Computed values

At the r2SCAN level, an O atom (bonded to 2 Ga and 1 Zn; 3.16 Å from the defect) at an O vacancy (charge +2; the missing O was bonded to 1 In, 2 Ga and 1 Zn; nearest metals In at 2.2 Å, Zn at 2.4 Å, Ga at 2.5 Å, Ga at 2.8 Å and In at 3.1 Å) in amorphous phase of InGaZnO4 (3 K/ps quench) (remark: such values missed their lab check; a learned potential made the glass) shows a ¹⁷O quadrupole coupling C_Q (eQV_zz/h) of 4.85 MHz and an electric field gradient asymmetry parameter of 0.34.